Calculated properties

| Formula | Case | Theory | Remark | Q_Bader of Mo (ground state) [e] | Bader charge on Mo in the core-hole state, including the charge of the hole [e] | Adsorbate's uptake of Bader electrons in response to core ionisation (overstates the charge transfer) |
|---|---|---|---|---|---|---|
| pristine Mo(110) | Mo atom (in F4Mo; bonded to 4 F, and to Mo of the surface) of reacted MoF6 (split into F4Mo (on Mo) and 2 × F (on Mo)), adsorption density 0.89 nm⁻² | r2SCAN on r2SCAN+rVV10 geometries | other products may be lower | 1.49 | 1.13 | 1.27 |